Computed values

Crystal	Space group	Theory	Magnetization M [μB/atom]
ZrSiSe	P4/nmm	DFT (PBE)	0.00
MnFr₂TeO₆	C2/m	r2SCAN+U	0.00
caesium tin chloride (CsSnCl₃)	P3̄m1	DFT (PBE)	0.00
IrSbP	Pc	r2SCAN+rVV10	0.00
ZrEuN₂	Fd3̄m	r2SCAN meta-GGA	1.69
LaPt	Fm-3m	DFT (PBE)	0.00
sodium ferrate(V) (Na₃FeO₄)	Pmn2₁	r2SCAN meta-GGA	0.00
Li2ScInBr6	C2/m	r2SCAN+rVV10	0.00